DFT results

formula  case  method  mean length of its Si-N bonds to the surface before the kick [Å]  Si-N bond length within the group before the kick [Å]  average intra-group N-H bond length before the kick [Å]  group Bader charge q_Bader before recoil [e]  Bader charge on the kicked Si atom before the kick [e]  average QTAIM charge of the N atoms directly bonded to it before the impulse [e]
β-Si₃N₄(0001) surface with NH₂ and NH densities of 6.0 and 6.0 nm⁻², then with 0.7 nm⁻² of HCl added  recoil ejection of Si(NH3) from the surface, T = 0 K, supercell area 1.50 nm², outward normal recoil of the whole Si(NH₃) species, with its Si atom 2.70 Å deeper than the topmost atom and 3 Si–N bonds to the surface  r2SCAN  1.70  1.84  1.04  3.04  3.07  -2.21